Relaxed structures from a DFT study of the reaction O-H* + Ti(OEt)4 → O-Ti(OEt)3* + EtOH (first ligand exchange) on hydroxylated α-Al2O3(0001), with 15.3 bridging OH per nm²

They can include metastable forms, forms that only their symmetry keeps from distorting, and reference structures, such as a clean host or a free molecule. Many lattices were held, and may come from another functional. Learned potentials proposed many of the starting structures, and made any amorphous part.

A slab (49 Al, 8 C, 41 H, 88 O and 1 Ti atoms), relaxed in r2SCAN+rVV10 with the first 35 atoms held:
187
Lattice="12.5758 0 0 -6.2879 10.891 0 0 0 27.5" pbc="T T F"
Al 0.001 0 6
Al 8.085 1.556 6
Al 3.594 3.112 6
Al -0.897 4.668 6
Al 7.187 6.224 6
Al 2.696 7.78 6
Al -1.796 9.335 6
O 11.002 0.59 6.137
O 1.299 1.069 6.137
O 3.871 1.453 6.137
O 6.511 2.146 6.137
O 9.383 2.625 6.137
O -0.621 3.009 6.137
O 2.019 3.702 6.137
O 4.892 4.181 6.137
O 7.464 4.565 6.137
O -2.472 5.258 6.137
O 0.401 5.737 6.137
O 2.972 6.121 6.137
O 5.612 6.814 6.137
O -4.091 7.293 6.137
O -1.519 7.677 6.137
O 1.121 8.369 6.137
O 3.994 8.848 6.137
O 6.565 9.233 6.137
O -3.37 9.925 6.137
O -0.498 10.404 6.137
O 2.074 10.788 6.137
Al 5.39 1.038 7.002
Al 0.899 2.594 7.002
Al 8.984 4.149 7.002
Al 4.492 5.705 7.002
Al 0.001 7.261 7.002
Al -4.49 8.817 7.002
Al 3.594 10.373 7.002
Al 2.695 0.518 7.28
Al 10.78 2.074 7.279
Al 6.29 3.631 7.278
Al 1.798 5.187 7.279
Al -2.695 6.743 7.278
Al 5.39 8.299 7.281
Al 0.9 9.854 7.279
O 4.277 0.066 8.278
O 6.788 0.558 8.276
O 9.6 0.931 8.277
O -0.213 1.621 8.279
O 2.295 2.12 8.28
O 5.11 2.49 8.279
O 7.87 3.177 8.279
O 10.38 3.67 8.274
O 0.619 4.043 8.28
O 3.378 4.732 8.277
O 5.887 5.224 8.278
O 8.699 5.599 8.277
O -1.117 6.291 8.274
O 1.398 6.782 8.277
O 4.205 7.153 8.282
O 6.972 7.847 8.277
O -3.093 8.339 8.277
O -0.283 8.711 8.277
O 2.48 9.401 8.28
O 4.992 9.892 8.28
O -4.772 10.268 8.279
Al 8.089 1.552 9.15
Al 3.599 3.113 9.143
Al -0.901 4.666 9.144
Al 7.185 6.223 9.147
Al -1.796 9.335 9.149
Al 2.694 7.779 9.16
Al -6.285 10.889 9.155
Al 5.391 1.036 9.607
Al 0.898 2.593 9.61
Al 8.977 4.148 9.607
Al 4.491 5.71 9.61
Al -0.003 7.267 9.6
Al -4.493 8.818 9.609
Al 3.595 10.366 9.612
O 3.858 1.67 10.443
O 0.196 5.631 10.44
O 8.364 0.12 10.461
O 11.191 0.477 10.464
O 1.116 0.966 10.467
O 6.701 2.031 10.458
O 9.198 2.519 10.462
O -0.625 3.231 10.452
O 2.215 3.605 10.483
O 4.691 4.082 10.478
O 7.46 4.787 10.46
O -2.292 5.14 10.464
O 2.963 6.315 10.47
O 5.807 6.707 10.454
O 8.304 7.186 10.459
O -1.518 7.9 10.461
O 1.309 8.251 10.463
O 3.803 8.732 10.468
O 6.569 9.458 10.465
O -3.183 9.81 10.467
O -0.681 10.297 10.463
Al 2.698 0.509 11.397
Al 10.782 2.07 11.38
Al 6.295 3.622 11.39
Al 1.755 5.192 11.354
Al -2.692 6.736 11.379
Al 5.395 8.303 11.401
Al 0.908 9.847 11.38
Al -0.014 0.022 11.727
Al 8.065 1.577 11.718
Al 3.577 3.094 11.701
Al -0.919 4.678 11.713
Al 7.171 6.245 11.707
Al 2.686 7.783 11.741
Al -1.814 9.352 11.716
O 5.133 2.629 12.505
O 0.637 4.216 12.531
O 6.951 0.438 12.617
H 4.824 0.606 12.635
O 9.607 1.105 12.564
O -0.414 1.552 12.622
O 2.447 1.994 12.595
H 0.339 2.171 12.629
O 7.662 3.101 12.624
O -2.032 3.551 12.615
H 4.068 5.135 12.638
O 6.007 5.125 12.565
O 8.706 5.76 12.561
O -1.313 6.208 12.615
O 1.553 6.638 12.558
H -0.563 6.83 12.599
O 4.23 7.405 12.554
O 6.776 7.759 12.628
O -2.935 8.215 12.607
O -0.275 8.876 12.575
O 2.263 9.315 12.624
O 5.138 9.799 12.591
O -4.762 10.433 12.573
O -2.21 10.871 12.624
H 8.411 3.723 12.652
H 7.528 8.377 12.657
H 3.039 9.905 12.65
O 3.265 4.595 12.81
H 4.477 6.89 13.331
H 7.394 0.133 13.415
H -1.599 3.242 13.416
H 0.823 4.484 13.447
H -2.521 7.924 13.425
H 5.437 9.456 13.436
H 9.775 1.379 13.467
H 2.827 1.83 13.468
H 5.157 2.79 13.453
H 6.263 4.895 13.462
H 8.863 6.035 13.465
H 1.652 6.391 13.485
H -0.127 9.211 13.461
H -4.6 10.733 13.469
O 3.869 2.822 14.934
O 1.484 5.075 14.929
O 4.536 5.913 14.881
H -0.3 7.056 14.901
H 3.777 8.454 15.045
H 6.523 2.364 15.119
Ti 3.282 4.582 15.07
H 5.995 7.27 15.278
H 4.479 0.948 15.444
H -0.426 4.653 15.529
C 0.426 5.27 15.85
C 5.081 6.887 15.753
C 4.523 1.967 15.853
C 0.016 6.728 15.895
C 4.095 8.013 15.995
C 5.966 2.387 16.063
H 0.851 7.355 16.223
H 6.01 3.406 16.462
H 3.207 7.634 16.509
H -0.819 6.869 16.589
H 4.546 8.795 16.614
H 5.362 6.404 16.7
H 6.463 1.718 16.771
H 3.977 1.971 16.808
H 0.74 4.919 16.842
O 3.285 4.584 16.863
C 3.3 4.411 18.251
H 2.539 3.667 18.526
H 4.277 4.001 18.549
H 2.072 6.134 18.676
H 3.813 6.452 18.736
C 3.038 5.719 18.974
H 3.029 5.559 20.055

A slab (49 Al, 6 C, 35 H, 87 O and 1 Ti atoms), relaxed in r2SCAN+rVV10 with the first 35 atoms held:
178
Lattice="12.5758 0 0 -6.2879 10.891 0 0 0 27.5" pbc="T T F"
Al 0.001 0 6
Al 8.085 1.556 6
Al 3.594 3.112 6
Al -0.897 4.668 6
Al 7.187 6.224 6
Al 2.696 7.78 6
Al -1.796 9.335 6
O 11.002 0.59 6.137
O 1.299 1.069 6.137
O 3.871 1.453 6.137
O 6.511 2.146 6.137
O 9.383 2.625 6.137
O -0.621 3.009 6.137
O 2.019 3.702 6.137
O 4.892 4.181 6.137
O 7.464 4.565 6.137
O -2.472 5.258 6.137
O 0.401 5.737 6.137
O 2.972 6.121 6.137
O 5.612 6.814 6.137
O -4.091 7.293 6.137
O -1.519 7.677 6.137
O 1.121 8.369 6.137
O 3.994 8.848 6.137
O 6.565 9.233 6.137
O -3.37 9.925 6.137
O -0.498 10.404 6.137
O 2.074 10.789 6.137
Al 5.391 1.038 7.002
Al 0.899 2.594 7.002
Al 8.984 4.149 7.002
Al 4.492 5.705 7.002
Al 0.001 7.261 7.002
Al -4.491 8.817 7.002
Al 3.594 10.373 7.002
Al 2.695 0.517 7.276
Al 10.78 2.076 7.28
Al 6.292 3.632 7.279
Al 1.794 5.189 7.277
Al -2.693 6.741 7.281
Al 5.39 8.298 7.279
Al 0.9 9.854 7.279
O 4.275 0.068 8.28
O 6.787 0.561 8.279
O 9.599 0.932 8.278
O -0.214 1.621 8.279
O 2.296 2.114 8.272
O 5.106 2.487 8.276
O 7.868 3.178 8.281
O 10.381 3.669 8.278
O 0.615 4.042 8.279
O 3.378 4.737 8.272
O 5.89 5.228 8.277
O 8.702 5.598 8.28
O -1.114 6.291 8.279
O 1.399 6.782 8.275
O 4.21 7.156 8.278
O 6.972 7.844 8.282
O -3.094 8.339 8.277
O -0.283 8.713 8.274
O 2.482 9.403 8.278
O 4.992 9.892 8.276
O -4.774 10.267 8.278
Al 3.592 3.117 9.12
Al -1.794 9.332 9.15
Al 6.287 10.887 9.146
Al 8.088 1.557 9.153
Al -0.904 4.667 9.163
Al 7.192 6.219 9.157
Al 2.695 7.78 9.152
Al 5.393 1.037 9.605
Al 0.894 2.599 9.604
Al 8.986 4.152 9.615
Al 4.496 5.712 9.605
Al -0.002 7.266 9.607
Al -4.493 8.807 9.607
Al 3.588 10.37 9.609
O 0.209 5.623 10.447
O 1.31 8.269 10.448
O 8.358 0.124 10.461
O 11.186 0.472 10.461
O 1.114 0.972 10.465
O 3.855 1.673 10.452
O 6.689 2.037 10.471
O 9.196 2.519 10.465
O -0.615 3.224 10.467
O 2.215 3.594 10.457
O 4.713 4.077 10.451
O 7.463 4.788 10.467
O -2.276 5.131 10.472
O 2.976 6.342 10.454
O 5.802 6.7 10.469
O 8.305 7.181 10.467
O -1.52 7.904 10.46
O 3.81 8.74 10.467
O 6.569 9.457 10.465
O -3.191 9.81 10.462
O -0.69 10.3 10.462
Al 2.685 0.507 11.356
Al 10.775 2.073 11.385
Al 6.299 3.632 11.412
Al 1.775 5.211 11.356
Al -2.674 6.724 11.389
Al 5.393 8.288 11.39
Al 0.898 9.852 11.385
Al 3.614 3.121 11.644
Al 12.547 0.008 11.711
Al 8.06 1.577 11.722
Al 7.175 6.24 11.728
Al 2.674 7.799 11.726
Al -1.824 9.359 11.721
Al -0.856 4.666 11.758
O 1.523 6.682 12.525
O 4.052 0.02 12.598
O 6.928 0.447 12.598
H 4.823 0.617 12.624
O 9.598 1.097 12.567
O -0.449 1.517 12.612
O 5.105 2.674 12.562
O 7.674 3.101 12.626
O -2.003 3.548 12.626
H 8.427 3.718 12.647
O 0.704 4.238 12.624
O 3.164 4.629 12.61
O 6.035 5.116 12.611
O 8.718 5.761 12.566
O -1.303 6.205 12.612
H -0.543 6.814 12.639
O 4.215 7.31 12.569
O 6.771 7.765 12.627
O -2.941 8.223 12.605
O -0.284 8.897 12.566
O 2.269 9.324 12.623
O 5.149 9.765 12.612
O -4.763 10.483 12.571
O 2.464 2.086 12.685
H 0.28 2.151 12.657
H 7.536 8.367 12.652
H 3.017 9.948 12.653
H 3.897 5.261 12.756
H 7.3 0.174 13.441
H 3.014 1.719 13.395
H -2.556 7.948 13.443
H 5.555 9.461 13.43
H 9.763 1.381 13.467
H 5.048 2.945 13.488
H -1.597 3.273 13.455
H 6.393 4.818 13.452
H 8.902 5.989 13.478
H 1.6 6.413 13.46
H 4.36 7.574 13.479
H -0.106 9.124 13.479
H -4.616 10.779 13.471
Ti 1.809 3.826 14.105
H 12.334 0.351 14.837
O 3.467 3.213 14.879
H 2.496 8.07 14.934
O 1.802 5.481 14.952
O 0.687 2.842 15.096
H 3.803 5.914 15.216
H 5.017 1.112 15.428
H 3.337 0.572 15.468
H -1.278 2.491 15.528
C 2.833 6.073 15.715
C -0.116 0.707 15.862
C -0.272 2.216 15.888
C 2.563 7.555 15.899
C 4.086 1.168 16.001
C 3.631 2.612 16.141
H 0.873 0.419 16.232
H 1.618 7.707 16.428
H 11.704 0.233 16.496
H 3.363 8.019 16.485
H 2.694 2.651 16.72
H 4.383 3.179 16.712
H 2.897 5.573 16.692
H -0.191 2.596 16.917
H 4.25 0.711 16.982

A slab (49 Al, 6 C, 35 H, 87 O and 1 Ti atoms), relaxed in r2SCAN+rVV10 with the first 35 atoms held:
178
Lattice="12.5758 0 0 -6.2879 10.891 0 0 0 27.5" pbc="T T F"
Al 0.001 0 6
Al 8.085 1.556 6
Al 3.594 3.112 6
Al -0.897 4.668 6
Al 7.187 6.224 6
Al 2.696 7.78 6
Al -1.796 9.335 6
O 11.002 0.59 6.137
O 1.299 1.069 6.137
O 3.871 1.453 6.137
O 6.511 2.146 6.137
O 9.383 2.625 6.137
O -0.621 3.009 6.137
O 2.019 3.702 6.137
O 4.892 4.181 6.137
O 7.464 4.565 6.137
O -2.472 5.258 6.137
O 0.401 5.737 6.137
O 2.972 6.121 6.137
O 5.612 6.814 6.137
O -4.091 7.293 6.137
O -1.519 7.677 6.137
O 1.121 8.369 6.137
O 3.994 8.848 6.137
O 6.565 9.233 6.137
O -3.37 9.925 6.137
O -0.498 10.404 6.137
O 2.074 10.789 6.137
Al 5.391 1.038 7.002
Al 0.899 2.594 7.002
Al 8.984 4.149 7.002
Al 4.492 5.705 7.002
Al 0.001 7.261 7.002
Al -4.491 8.817 7.002
Al 3.594 10.373 7.002
Al 2.695 0.517 7.277
Al 10.779 2.076 7.28
Al 6.291 3.632 7.28
Al 1.794 5.189 7.277
Al -2.693 6.741 7.281
Al 5.39 8.298 7.279
Al 0.9 9.854 7.279
O 4.275 0.068 8.28
O 6.787 0.561 8.279
O 9.599 0.932 8.278
O -0.214 1.621 8.28
O 2.296 2.114 8.272
O 5.106 2.487 8.277
O 7.868 3.178 8.281
O 10.381 3.668 8.278
O 0.615 4.042 8.28
O 3.377 4.737 8.273
O 5.89 5.227 8.278
O 8.701 5.598 8.279
O -1.115 6.291 8.278
O 1.399 6.783 8.275
O 4.21 7.156 8.278
O 6.972 7.844 8.283
O -3.094 8.338 8.276
O -0.284 8.714 8.274
O 2.482 9.404 8.277
O 4.992 9.892 8.276
O -4.774 10.267 8.279
Al 3.592 3.117 9.121
Al -1.795 9.332 9.149
Al 6.287 10.888 9.148
Al 8.088 1.557 9.154
Al -0.905 4.667 9.163
Al 7.192 6.218 9.157
Al 2.695 7.781 9.151
Al 5.393 1.037 9.605
Al 0.893 2.599 9.604
Al 8.985 4.151 9.616
Al 4.496 5.713 9.606
Al -0.002 7.267 9.606
Al -4.494 8.807 9.607
Al 3.59 10.371 9.61
O 0.208 5.624 10.444
O 1.311 8.27 10.445
O 8.358 0.125 10.46
O 11.187 0.473 10.462
O 1.115 0.971 10.466
O 3.855 1.673 10.453
O 6.689 2.037 10.471
O 9.197 2.519 10.467
O -0.615 3.224 10.469
O 2.213 3.593 10.458
O 4.711 4.077 10.453
O 7.462 4.787 10.468
O -2.277 5.131 10.471
O 2.976 6.343 10.454
O 5.801 6.7 10.47
O 8.304 7.181 10.466
O -1.519 7.904 10.458
O 3.811 8.741 10.467
O 6.569 9.457 10.465
O -3.189 9.809 10.461
O -0.69 10.301 10.462
Al 2.687 0.506 11.354
Al 10.776 2.074 11.391
Al 6.297 3.631 11.413
Al 1.773 5.214 11.352
Al -2.675 6.724 11.387
Al 5.394 8.289 11.392
Al 0.898 9.854 11.383
Al 3.61 3.12 11.647
Al 12.55 0.01 11.714
Al 8.06 1.577 11.723
Al 7.174 6.238 11.729
Al 2.674 7.801 11.724
Al -1.823 9.358 11.72
Al -0.858 4.667 11.757
O 1.521 6.686 12.521
O 4.052 0.018 12.6
O 6.927 0.448 12.597
H 4.823 0.616 12.626
O 9.599 1.096 12.565
O -0.444 1.518 12.615
O 5.102 2.676 12.565
O 7.673 3.101 12.627
O -2 3.548 12.629
H 8.425 3.719 12.647
O 0.704 4.243 12.623
O 3.159 4.631 12.608
O 6.033 5.115 12.612
O 8.718 5.76 12.563
O -1.303 6.207 12.609
H -0.544 6.816 12.634
O 4.214 7.312 12.57
O 6.772 7.763 12.627
O -2.939 8.221 12.606
H 7.538 8.363 12.649
O -0.283 8.897 12.565
O 2.27 9.325 12.621
O 5.15 9.768 12.613
H 3.016 9.95 12.649
O -4.757 10.475 12.563
O 2.465 2.086 12.692
H 0.283 2.157 12.653
H 3.896 5.256 12.762
H 7.296 0.176 13.442
H 3.017 1.717 13.399
H -2.545 7.932 13.434
H 5.551 9.477 13.437
H 9.765 1.366 13.47
H 5.04 2.957 13.489
H -1.597 3.289 13.465
H 6.387 4.817 13.455
H 8.905 5.979 13.477
H 1.584 6.424 13.458
H 4.357 7.579 13.48
H -0.103 9.121 13.478
H -4.573 10.731 13.467
Ti 1.81 3.858 14.106
O 3.493 3.294 14.867
H 2.409 8.117 14.909
H 0.278 0.821 14.951
O 1.761 5.507 14.959
O 0.731 2.807 15.099
H 10.74 2.086 15.309
H 3.743 5.991 15.262
H 4.841 1.078 15.446
H 3.119 0.717 15.611
C 0.24 1.639 15.685
C 2.758 6.139 15.734
C 2.452 7.618 15.883
C 3.957 1.256 16.067
C 11.385 1.828 16.154
C 3.657 2.743 16.151
H 1.488 7.757 16.38
H 0.879 1.365 16.538
H 3.223 8.106 16.489
H 11.004 0.908 16.607
H 4.49 3.258 16.655
H 2.809 5.66 16.723
H 2.761 2.91 16.77
H -1.257 2.634 16.887
H 4.135 0.83 17.059

A slab (49 Al, 6 C, 35 H, 87 O and 1 Ti atoms), relaxed in r2SCAN+rVV10 with the first 35 atoms held:
178
Lattice="12.5758 0 0 -6.2879 10.891 0 0 0 27.5" pbc="T T F"
Al 0.001 0 6
Al 8.085 1.556 6
Al 3.594 3.112 6
Al -0.897 4.668 6
Al 7.187 6.224 6
Al 2.696 7.78 6
Al -1.796 9.335 6
O 11.002 0.59 6.137
O 1.299 1.069 6.137
O 3.871 1.453 6.137
O 6.511 2.146 6.137
O 9.383 2.625 6.137
O -0.621 3.009 6.137
O 2.019 3.702 6.137
O 4.892 4.181 6.137
O 7.464 4.565 6.137
O -2.472 5.258 6.137
O 0.401 5.737 6.137
O 2.972 6.121 6.137
O 5.612 6.814 6.137
O -4.091 7.293 6.137
O -1.519 7.677 6.137
O 1.121 8.369 6.137
O 3.994 8.848 6.137
O 6.565 9.233 6.137
O -3.37 9.925 6.137
O -0.498 10.404 6.137
O 2.074 10.789 6.137
Al 5.391 1.038 7.002
Al 0.899 2.594 7.002
Al 8.984 4.149 7.002
Al 4.492 5.705 7.002
Al 0.001 7.261 7.002
Al -4.491 8.817 7.002
Al 3.594 10.373 7.002
Al 2.695 0.517 7.277
Al 10.78 2.076 7.28
Al 6.291 3.632 7.279
Al 1.795 5.189 7.277
Al -2.693 6.742 7.281
Al 5.39 8.298 7.279
Al 0.9 9.854 7.279
O 4.275 0.068 8.281
O 6.787 0.561 8.278
O 9.599 0.932 8.277
O -0.214 1.621 8.279
O 2.296 2.115 8.272
O 5.106 2.487 8.276
O 7.868 3.178 8.28
O 10.381 3.669 8.277
O 0.615 4.042 8.28
O 3.378 4.737 8.273
O 5.891 5.228 8.277
O 8.702 5.598 8.28
O -1.114 6.291 8.279
O 1.399 6.782 8.275
O 4.21 7.156 8.278
O 6.972 7.845 8.283
O -3.094 8.339 8.277
O -0.284 8.713 8.274
O 2.482 9.403 8.277
O 4.992 9.892 8.276
O -4.774 10.268 8.279
Al 3.592 3.117 9.12
Al 6.287 10.888 9.148
Al 8.088 1.557 9.152
Al -0.904 4.667 9.163
Al 7.192 6.219 9.157
Al 2.696 7.781 9.152
Al -1.794 9.332 9.15
Al 5.392 1.037 9.605
Al 0.894 2.599 9.604
Al 8.985 4.152 9.615
Al 4.496 5.713 9.605
Al -0.002 7.266 9.607
Al -4.494 8.808 9.608
Al 3.589 10.37 9.609
O 0.209 5.624 10.448
O 1.31 8.269 10.447
O 8.358 0.124 10.459
O 11.186 0.473 10.46
O 1.114 0.973 10.466
O 3.855 1.673 10.453
O 6.689 2.037 10.469
O 9.195 2.518 10.463
O -0.615 3.224 10.467
O 2.214 3.595 10.458
O 4.713 4.077 10.451
O 7.463 4.788 10.467
O -2.276 5.132 10.472
O 2.976 6.343 10.454
O 5.802 6.701 10.47
O 8.305 7.181 10.467
O -1.52 7.903 10.46
O 3.811 8.741 10.468
O 6.569 9.458 10.467
O -3.191 9.81 10.464
O -0.691 10.3 10.462
Al 2.684 0.508 11.358
Al 10.774 2.071 11.383
Al 6.299 3.632 11.411
Al 1.776 5.212 11.356
Al -2.674 6.723 11.389
Al 5.394 8.29 11.394
Al 0.898 9.853 11.384
Al 3.613 3.123 11.645
Al 12.548 0.011 11.715
Al 8.058 1.577 11.72
Al 7.174 6.24 11.728
Al 2.674 7.8 11.725
Al -1.824 9.359 11.721
Al -0.856 4.664 11.756
O 1.522 6.684 12.525
O 4.055 0.021 12.599
O 6.926 0.448 12.594
H 4.826 0.618 12.618
O 9.596 1.097 12.564
O -0.451 1.518 12.616
O 5.105 2.674 12.56
O 7.673 3.101 12.624
O -2.012 3.547 12.617
H 8.425 3.719 12.644
O 0.702 4.241 12.627
O 3.168 4.634 12.606
O 6.034 5.116 12.609
O 8.717 5.761 12.567
O -1.304 6.202 12.616
H -0.542 6.809 12.641
O 4.214 7.312 12.571
O 6.771 7.764 12.628
O -2.94 8.221 12.606
O -0.284 8.896 12.565
O 2.268 9.324 12.624
O 5.147 9.768 12.611
O -4.762 10.485 12.573
O 2.463 2.089 12.687
H 0.279 2.151 12.662
H 3.903 5.265 12.746
H 7.534 8.368 12.655
H 3.015 9.949 12.652
H 7.289 0.181 13.443
H 3.012 1.722 13.399
H -2.549 7.94 13.439
H 5.544 9.491 13.442
H 9.758 1.372 13.467
H 5.057 2.933 13.49
H -1.631 3.264 13.453
H 6.386 4.819 13.453
H 8.893 5.997 13.478
H 1.603 6.416 13.459
H 4.359 7.583 13.479
H -0.1 9.116 13.478
H -4.612 10.78 13.473
Ti 1.81 3.831 14.107
O 3.452 3.195 14.887
O 1.798 5.485 14.952
H 2.443 8.087 14.992
H 11.372 2.072 15.128
O 0.664 2.872 15.112
H -1.37 4.618 15.173
H 3.787 5.955 15.228
H 4.033 0.636 15.365
H 2.309 0.876 15.731
C 2.815 6.082 15.73
C -0.557 2.698 15.766
C 2.51 7.553 15.946
C 3.329 1.087 16.072
C -1.217 4.029 16.083
C 3.542 2.59 16.157
H 1.556 7.669 16.468
H 4.539 2.801 16.573
H -2.184 3.869 16.569
H 3.292 8.02 16.552
H -0.387 2.127 16.691
H 2.89 5.562 16.696
H -0.581 4.615 16.75
H 2.805 3.025 16.851
H 3.466 0.614 17.049

A slab (49 Al, 6 C, 35 H, 87 O and 1 Ti atoms), relaxed in r2SCAN+rVV10 with the first 35 atoms held:
178
Lattice="12.5758 0 0 -6.2879 10.891 0 0 0 27.5" pbc="T T F"
Al 0.001 0 6
Al 8.085 1.556 6
Al 3.594 3.112 6
Al -0.897 4.668 6
Al 7.187 6.224 6
Al 2.696 7.78 6
Al -1.796 9.335 6
O 11.002 0.59 6.137
O 1.299 1.069 6.137
O 3.871 1.453 6.137
O 6.511 2.146 6.137
O 9.383 2.625 6.137
O -0.621 3.009 6.137
O 2.019 3.702 6.137
O 4.892 4.181 6.137
O 7.464 4.565 6.137
O -2.472 5.258 6.137
O 0.401 5.737 6.137
O 2.972 6.121 6.137
O 5.612 6.814 6.137
O -4.091 7.293 6.137
O -1.519 7.677 6.137
O 1.121 8.369 6.137
O 3.994 8.848 6.137
O 6.565 9.233 6.137
O -3.37 9.925 6.137
O -0.498 10.404 6.137
O 2.074 10.788 6.137
Al 5.39 1.038 7.002
Al 0.899 2.594 7.002
Al 8.984 4.149 7.002
Al 4.492 5.705 7.002
Al 0.001 7.261 7.002
Al -4.49 8.817 7.002
Al 3.594 10.373 7.002
Al 2.694 0.518 7.279
Al 10.781 2.075 7.28
Al 6.29 3.631 7.279
Al 1.796 5.186 7.277
Al -2.695 6.741 7.279
Al 5.392 8.299 7.28
Al 0.899 9.856 7.279
O 4.279 0.066 8.283
O 6.788 0.557 8.281
O 9.6 0.932 8.278
O -0.215 1.623 8.28
O 2.297 2.113 8.27
O 5.109 2.486 8.278
O 7.869 3.176 8.281
O 10.38 3.668 8.278
O 0.611 4.048 8.277
O 3.38 4.736 8.273
O 5.889 5.226 8.275
O 8.7 5.597 8.278
O -1.117 6.293 8.278
O 1.397 6.787 8.276
O 4.209 7.155 8.276
O 6.971 7.847 8.277
O -3.093 8.338 8.277
O -0.284 8.714 8.282
O 2.479 9.402 8.282
O 4.993 9.896 8.28
O -4.772 10.266 8.276
Al 3.594 3.109 9.136
Al 7.188 6.222 9.149
Al 2.698 7.78 9.145
Al 0.008 0.001 9.157
Al 8.089 1.555 9.153
Al -0.906 4.666 9.16
Al -1.803 9.336 9.151
Al 5.388 1.034 9.615
Al 0.897 2.586 9.607
Al 8.98 4.148 9.614
Al 4.496 5.705 9.602
Al -0.01 7.275 9.595
Al -4.492 8.82 9.609
Al 3.603 10.376 9.61
O 2.211 3.605 10.426
O 2.964 6.341 10.449
O 8.37 0.123 10.46
O 11.19 0.484 10.469
O 1.115 0.956 10.458
O 3.864 1.671 10.459
O 6.697 2.027 10.47
O 9.199 2.52 10.469
O -0.604 3.242 10.472
O 4.701 4.075 10.462
O 7.455 4.784 10.461
O -2.281 5.134 10.467
O 0.202 5.655 10.451
O 5.801 6.703 10.454
O 8.292 7.181 10.453
O -1.524 7.897 10.468
O 1.307 8.251 10.476
O 3.818 8.736 10.459
O 6.57 9.459 10.466
O -3.182 9.815 10.465
O -0.674 10.287 10.476
Al 1.769 5.185 11.296
Al 2.696 0.515 11.425
Al 10.788 2.086 11.395
Al 6.287 3.625 11.395
Al -2.721 6.717 11.369
Al 5.413 8.304 11.397
Al 0.924 9.853 11.371
Al 12.559 0.027 11.728
Al 8.066 1.577 11.724
Al 3.575 3.113 11.688
Al 7.146 6.238 11.718
Al 2.732 7.794 11.715
Al -1.817 9.342 11.711
Al -0.861 4.693 11.757
O 2.432 2.021 12.535
O 4.255 7.31 12.522
O 6.947 0.416 12.609
O 9.607 1.115 12.576
O -0.413 1.555 12.624
H 0.341 2.172 12.633
O 5.106 2.662 12.552
O 7.654 3.094 12.629
O -2.006 3.565 12.62
O 0.689 4.362 12.629
O 3.163 4.676 12.588
O 6.011 5.113 12.599
O 8.676 5.747 12.556
O -1.399 6.202 12.619
O 6.775 7.766 12.621
O -2.969 8.222 12.575
H 7.535 8.374 12.644
O -0.266 8.807 12.606
O 2.282 9.312 12.607
O 5.135 9.785 12.595
O -4.77 10.448 12.586
O -2.208 10.847 12.631
H 4.8 0.608 12.675
H 8.4 3.72 12.656
H 3.928 5.285 12.653
O 1.633 6.679 12.67
H 3.04 9.924 12.654
H -0.821 6.96 12.758
H 0.825 7.207 12.756
H 7.365 0.148 13.433
H 5.461 9.492 13.45
H 9.769 1.387 13.481
H 2.369 2.147 13.499
H 5.233 2.859 13.481
H -1.615 3.279 13.452
H 6.366 4.841 13.45
H 8.865 5.986 13.464
H 4.384 7.276 13.471
H -2.702 7.994 13.468
H -0.155 9.198 13.478
H -4.595 10.748 13.48
Ti 1.69 4.951 14.166
H -1.674 5.242 14.771
H 2.557 7.996 14.845
O 2.097 3.28 14.899
O 2.997 5.99 15.006
H -0.636 2.968 15.247
O 0.302 5.491 15.208
H 4.377 1.94 15.275
H 5.004 7.739 15.411
H 4.681 3.691 15.49
C -0.979 5.082 15.607
C 2.89 7.261 15.596
C 4.222 2.801 15.934
C -1.003 3.626 16.044
C 2.738 3.049 16.136
C 4.225 7.69 16.181
H 10.555 3.328 16.314
H -1.306 5.724 16.439
H 2.122 7.238 16.386
H 2.268 2.174 16.611
H 4.144 8.678 16.646
H 2.59 3.908 16.804
H 4.721 2.596 16.887
H -0.354 3.468 16.91
H 4.558 6.976 16.938
